Calculated properties

vanadium diselenide [Fmm2]
functional: r2SCAN+rVV10
electron mass (along c): 0.77 m_e
electron mass (along a): 0.99 m_e

YAcPuO6 [P-31c]
functional: r2SCAN
electron mass (in the ab plane): 25 m_e
electron mass (along c): 27 m_e

lutetium titanate [P2_1]
functional: r2SCAN
electron mass (along a): 2.7 m_e
electron mass (along b): 6.1 m_e

CrTa3(PO4)6 [R3]
functional: r2SCAN+U
electron mass (in the ab plane): 5.8 m_e
electron mass (along c): 4.9 m_e